DFT results

formula  space group  system  method  remark  result
Pd₂HfSe₂  P3̄m1, trigonal  -  r²SCAN  -  volume 20.6 Å³/atom
LaDyO₂Cl₂  P4mm, tetragonal  -  r2SCAN+rVV10  -  density 6.25 g/cm³; energy above competing phases 25 meV/atom
Ag₃Mg₂AsO₆  P3₁12, trigonal  -  HSE06  -  calculated band gap 2.18 eV
Be₄TeSe₃  P3m1, trigonal  H interstitial defect  the study of a defect (r2SCAN+rVV10, against HSE06's band edges)  -  defect's formation energy in mid-gap, under the growth that favours it 1.07 eV
Tc₃GeAs₆  R3̄m, rhombohedral  -  r2SCAN+rVV10  -  energy of formation -0.31 eV/atom
KLi₂Al₃Si₂O₁₀  C2, monoclinic  -  r²SCAN  -  bulk modulus 47 GPa
NaLa₁₀Ru₄Rh₆Si₉  I4mm, tetragonal  -  r²SCAN  -  energy of formation -0.83 eV/atom
Cu₂ReCl₆  P321, trigonal  -  r2SCAN+rVV10  -  bulk modulus 27 GPa
ScCuGe  P6̄2m, hexagonal  -  r²SCAN  -  mean energy of a set of vacancies 1.69 eV
LiCaY₃GeS₄  Cm, monoclinic  -  HSEsol  -  volume 21.8 Å³/atom
Ti₃MoN₄  I4̄3m, cubic  -  r²SCAN  -  bulk modulus 298 GPa
Ru₃Ir₂ZnSi₄  P4/mmm, tetragonal  -  r²SCAN  -  density 11.23 g/cm³; energy above competing phases 22 meV/atom; cohesive energy 5.90 eV/atom; states at Fermi level 0.25 per eV per atom
(213̄0) beryllium selenide surface  P6₃mc, hexagonal  -  r2SCAN+rVV10  -  surface energy 0.67 J/m2
(101) ZrRuTe surface  Pnma, orthorhombic  -  r²SCAN  -  surface energy 1.06 J/m2
Li₂Nb₃O₆H  P6̄m2, hexagonal  -  r²SCAN  -  net moment 0.00 μB/atom
(250) Zn₄Sb₂Te₃ surface  P222₁, orthorhombic  -  r2SCAN+rVV10  -  surface energy 0.49 J/m2
Ce₇Y₂Pt₂Pa₂O₂₄  Immm, orthorhombic  -  r²SCAN  -  shear modulus 76 GPa; Young's modulus 202 GPa
Be₂₇TeS₂₆  F4̄3m, cubic  -  r²SCAN  -  net moment 0.00 μB/atom
Nb2Pt6B  I4/mcm  -  r2SCAN+rVV10  -  net moment 0.00 μB/atom
Sr₂Ca₃Cr₂O₇  Immm, orthorhombic  -  r²SCAN  -  density 4.38 g/cm³; energy above competing phases 66 meV/atom; cohesive energy 5.40 eV/atom
SrCaBe₄Al₄N₈  P4/m, tetragonal  -  r²SCAN  -  energy of formation -1.34 eV/atom
(112) Y₃Pd₃Ga₈ surface  Immm, orthorhombic  -  r²SCAN  -  surface energy 1.35 J/m2
CsLiNi12Sb2O18  C2/m  -  r2SCAN+U  -  energy of formation -1.39 eV/atom
Mn₂FeVN₄  P4/mmm, tetragonal  neutral N vacancy, μ_N at the N-rich limit  r²SCAN  -  defect formation energy 0.31 eV
(210) Ti₃Pt surface  Pm3̄n, cubic  -  r²SCAN  -  surface energy 2.20 J/m2
Ca₆MgCu₅PbP₅  P6̄2m, hexagonal  -  r2SCANh  -  density 4.36 g/cm³; energy above competing phases 84 meV/atom
SrCeGd₁₁Cu₃O₂₄  P1, triclinic  -  HSE06  the magnetic order is undecided  largest atomic moment 6.87 μB; magnetisation 0.15 T; lead of parallel spins over the best other order -2 meV per magnetic atom
(0001) Ni₅Pt₃ surface  P3m1, trigonal  slab: large  r²SCAN  -  adsorption energy of F by r2SCAN 0.34 eV
BaDyCuSe3  Cmcm  -  r2SCAN+rVV10  -  bulk modulus 54 GPa
Nb₅Tl₂Te₂  P4/mmm, tetragonal  -  r2SCAN+rVV10  -  mean surface energy of the equilibrium shape 0.61 J/m²; share of the equilibrium shape on its main form of face 63 %; flatness of the equilibrium shape 3.25; elongation of the equilibrium shape 1; formation energy of a 5 nm particle -0.040 eV per atom
FeAu₂Al₂  I4/mmm, tetragonal  -  r²SCAN  -  net moment 0.00 μB/atom
Pd₈BrF₁₅  R3, rhombohedral  -  r2SCAN0  -  density 6.42 g/cm³; energy above competing phases 57 meV/atom